DFT results

At the hybrid DFT (HSE06) level, a nanosheet of BiInBr$_{6}$ (biaxially strained in plane by +2.4%) shows a calculated bandgap of 4.02 eV.